DFT results

According to optB88-vdW, Zn5S4Se (space group I-4m2) (-2.4% biaxial strain in the (001) plane) has a calculated smallest direct gap of 1.804 eV. According to GFN1-xTB (tight binding), titania-II (space group Pbcn, #60) (+0.8% uniaxial strain along [001]) has a calculated smallest direct gap of 2.024 eV. Experimentally, unstrained TiO2 (anatase, I41/amd) has a smallest direct gap of 3.5 eV.